Calculated properties

In-Lu co-doped wurtzite AlN with 4.17% In and 4.17% Lu on the cation sites, zero pressure, one Al44In2Lu2N48 SQS, single-domain state
functional: r²SCAN+rVV10
clamped-ion piezoelectric constant e33: -0.47 C/m²
internal-strain part of the piezoelectric constant e33: 2.03 C/m²
clamped-ion elastic constant C33: 452 GPa

Al(EtCp)Cl2 adsorbed on Al/Ir-terminated IrAl(110)
functional: rev-vdW-DF2
remark: this method missed its lab check on binding energies
harmonic free energy of adsorption at 10 Pa (200 °C): -1.66 eV
harmonic free energy of adsorption at 10 Pa (300 °C): -1.34 eV
harmonic free energy of adsorption at 10 Pa (400 °C): -1.03 eV

Al substituting for Ru in amorphous Ru72B28, average over sites
functional: RPBE on r²SCAN geometries
remark: not checked against measurements; a learned potential made the glass; some hops differ from the host atom's; sites were chosen for an easy hop of the host's atom
binding energy to a neighbouring Ru vacancy (positive if they attract): 0.06 eV

elementary step CCO* + * → C2* + O* on Pt(111)
functional: harmonic transition-state theory on RPBE//rev-vdW-DF2
log10 of the forward rate constant in s⁻¹ (200 °C): -32.3
log10 of the forward rate constant in s⁻¹ (300 °C): -24.6
log10 of the forward rate constant in s⁻¹ (400 °C): -19.1
log10 of the backward rate constant in s⁻¹ (300 °C, per site at unit coverages): 0.4

bare Cu(100), ordered monolayer of the thiol C12H10S (R-SH → RS* + ½ H2, R = biphenyl-4-yl), 4.51 molecules per nm², 2 per cell
functional: rev-vdW-DF2
remark: this kind of calculation missed its lab check; without the metal adatoms that real thiolates bind; such changes were mostly too negative
change in work function on coating: -1.34 eV

silicon (Si), N_i–Sn_Si center, charge 0, Cs symmetry, local vibrational mode: the highest of 3
functional: DFT-r2SCAN
share of the mode's kinetic energy (on the defect's N): 0.79
share of the mode's kinetic energy (on a Si 1.73 Å from the defect's N): 0.09
share of the mode's kinetic energy (on a Si 1.76 Å from the defect's N, the higher in share of 2 such): 0.07
share of the mode's kinetic energy (on a Si 1.76 Å from the defect's N, the lower in share of 2 such): 0.05
angle of the motion from a ⟨111⟩ direction (for the defect's N): 8 degrees

aminated monoclinic HfO2(001) (3.8 bridging NH2/nm², 3.8 bridging OH/nm²) after adsorption of 3.8 HF/nm², surface area of 1.05 nm² per cell
functional: r²SCAN+rVV10
remark: a rebuilt layer, which a real surface needn't reach; the starting surface has a lower form
highest occupied level of the slab (relative to vacuum): -4.82 eV
lowest unoccupied level of the slab (relative to vacuum): -0.69 eV

bare alpha-Al2O3 (0001), surface Al atom (bonded to 3 O, and to Cl of the adsorbate; 0.4 Å above the adsorbate-free surface's top heavy atom; one of 2 alike) beside the adsorbed product of the step HfCl3* → HfCl2* + Cl* (earlier: HfCl4 dissociates at its bond to Cl), adsorbate coverage of 0.73 per nm²
functional: r²SCAN+rVV10
remark: the product may have lower forms
shortest bond length Al-O: 1.69 Å
longest bond length Al-O: 1.80 Å
bond length Al-Cl (to the adsorbate): 2.27 Å

a-In–Ga–Zn–O with cation ratio In:Ga:Zn = 3:1:2, Zn atom (neighbours O at 1.93, 2.00 and 2.04 Å; H at 1.67 Å; nearest metal Zn at 2.66 Å; 1.67 Å from the defect) at an O vacancy holding one H (charge +1; as H on metal; the missing O was bonded to 2 In and 2 Zn; nearest metals Zn at 1.9 Å, In at 2.1 Å, In at 2.9 Å, Zn at 3.1 Å and Ga at 3.1 Å)
functional: r²SCAN ΔSCF
remark: not checked against measurements; a learned potential made the glass; without the cell's charged background, about 0.2 eV higher per unit of positive charge
core-level Zn 2p binding-energy shift (relative to its element's mean in the defect-free film): 0.20 eV

cubic indium(III) oxide, Au_i defect, ground-state configuration along the migration path
functional: DFT-HSE06
remark: not checked against measurements
relaxation volume (charge +1, Fermi level at the valence band top): 18.7 Å³
relaxation volume (charge +1, Fermi level at the conduction band bottom): 24.7 Å³

gas-phase reaction SiH3(NEtMe) → SiH2 + HNEtMe
functional: PBE0-D3(BJ)
remark: not checked against measurements
reaction enthalpy at 298 K: 277.9 kJ/mol
reaction entropy at 298 K and 1 bar: 155 J/(mol K)

Zn-Sn co-doped wurtzite AlN with 12.5% Zn and 12.5% Sn on the cation sites, zero pressure, one Al36Zn6Sn6N48 SQS, single-domain state
functional: DFT-PBEsol
remark: not checked against measurements
elastic constant C11: 332 GPa
elastic constant C12: 128 GPa
elastic constant C13: 103 GPa
elastic constant C33: 322 GPa
elastic constant C44: 90 GPa